According to HSE12, orthorhombic Pt7Ni5 (No. 25) ((010) in-plane biaxial strain of -1%) has a density of states within about 0.4 eV of the Fermi level of 0.300 states/eV per atom, a spin polarisation near the Fermi level of -7.65 % and a largest spin moment on one atom of 1.421 μB.

At the HSE06+D3(BJ) level, Ti2SiAsTe2 (P-4m2) shows a bulk modulus of 75 GPa.

At the SevenNet-l3i5 (machine-learned potential) level, monoclinic La2Mo2C3 (No. 12) (remark: without LO-TO splitting) shows a top optical phonon of 592 cm-1.

At the DFT-PBEsol level, rhombohedral ScB6As7 (No. 146) shows an energy of formation of 0.07 eV/atom.